Computed values

r²SCAN predicts that ScNiBi (space group F-43m) (on the lattice of ScNiSb) has a net moment of 0.00 μB/atom. r²SCAN gives Ca₂CoCrO₅ (space group No. 9) a net moment of 0.00 μB/atom. MS2 predicts that a sheet of NiO (+2.4% uniaxial strain in its plane, at right angles to a shortest lattice vector) has a net moment of 0.65 μB/atom. r²SCAN+rVV10 gives Ti₂VPtAl₄ (space group No. 47) (at 4 GPa) (remark: doubtful) a net moment of 0.25 μB/atom. r²SCAN gives KCrP2O7 (space group C2) a net moment of 0.27 μB/atom. rSCAN predicts that TiV₃O₈ (space group No. 10) has a net moment of 0.25 μB/atom. r²SCAN predicts that Sr₃Fe₂WO₉ (space group No. 194) has a net moment of 0.00 μB/atom. r²SCAN predicts that VRh2Sn (space group I4/mmm) has a net moment of 0.47 μB/atom.